DFT results

formula, symmetry, system, theory, remark, result
Ge0.938Zn0.062Se, Pnma, random alloy, r²SCAN+rVV10, -, mixing energy 15.6 meV/atom; interaction parameter 0.532 eV per shared site; density 5.26 g/cm³; volume above Vegard's law 0.4 %
CaGe4O9, C2, "(100) surface, ending in O over Ge (out of GeO), O (out of GeO) and O, from the bulk band edges", r2SCAN, -, electron affinity 4.5 eV
SbO(AsO4), "P212121, orthorhombic", "(011) facet, outermost layer O, subsurface O, As and O", r2SCAN, -, tensile surface stress averaged over directions -0.4 N/m
MoS2, "P63/mmc, hexagonal", "point defect H(i), in the growth limit that most favours this defect", r²SCAN+rVV10 with HSE06 band edges, "The perfect crystal gains by a distortion that a defect or a carrier set off in another calculation, so it is probably unstable at 0 K, and these numbers are for the undistorted form", formation energy with Fermi level in mid gap 1.82 eV
rock salt BaS, "Fm-3m, cubic", point defect P(S), r²SCAN+rVV10 with HSE06 band edges, further charges may be stable, transition level above valence band (+3/0) 0.79 eV; transition level below conduction band (+3/0) 2.33 eV; transition level above valence band (0/-1) 1.69 eV; transition level below conduction band (0/-1) 1.43 eV
m-HfO2, -, Mg(Hf)–Li(i) complex, r2SCAN, the host may rearrange around Mg_Hf–Li_i(+1), transition level above valence band (+1/-1) 0.16 eV
In6TeO12, R-3, "Sn on In's site, in the growth that favours it most", r²SCAN with HSE06 band edges, -, formation energy with Fermi level in mid gap -0.97 eV
MgBe2S3, "Cc, monoclinic", point defect Li(Mg), r²SCAN with HSE06 band edges, -, zero phonon line (electron capture at charge 0) 3.14 eV; relaxation energy (electron capture at charge 0) 0.53 eV; mean phonon energy (electron capture at charge 0) 50 meV; lower bound on the Huang Rhys factor (electron capture at charge 0) 10.5; classical barrier to nonradiative capture (electron capture at charge 0) 3.22 eV; emission peak if radiative (electron capture at charge 0) 2.61 eV
HfSiO4, I41/amd, B on Si's site next to Ti on Hf's site, PBE0, -, binding energy (positive if they attract) (B_Si(0) + Ti_Hf(0) → B_Si–Ti_Hf(0)) 0.23 eV; binding energy (positive if they attract) (B_Si(-1) + Ti_Hf(0) → B_Si–Ti_Hf(-1)) 0.21 eV; binding energy (positive if they attract) (B_Si(-1) + Ti_Hf(-1) → B_Si–Ti_Hf(-2)) -0.33 eV; binding energy (positive if they attract) (B_Si(-1) + Ti_Hf(-2) → B_Si–Ti_Hf(-3)) -0.43 eV
PKU-5 (Al4B6O15), -, "(11-20) surface, ending in O over B, from the bulk band edges", HSE06, -, electron affinity 1.1 eV
C8H5CuN7O2, P-1, -, r²SCAN+rVV10, -, formation energy 0.0 eV per atom
BaPtAuAl5 (100) surface, "Imm2, orthorhombic", "outermost layer BaPtAuAl5, subsurface BaPtAuAl5", r2SCAN, -, tensile surface stress averaged over directions 1.8 N/m
TiSn7O16 (010) surface, "Immm, orthorhombic", "outermost layer 4 O, subsurface TiSn7O8, from the bulk band edges", HSE06, -, electron affinity 5.4 eV
CoNi8 (100) surface, "I4/mmm, tetragonal", "outermost layer 3 Ni, subsurface CoNi2", r2SCAN, -, outer atoms move out from slab middle (Ni) -0.08 Å
LiAsO3, C2/c, "(110) surface, ending in O (out of AsO2) over AsO (out of AsO2) and O", r2SCAN, -, surface energy 0.6 J/m²
Cu2HgSiTeS3, "Cm, monoclinic", "point defect H(i), in the growth limit that most favours this defect", r²SCAN with HSE06 band edges, -, formation energy with Fermi level in mid gap 1.36 eV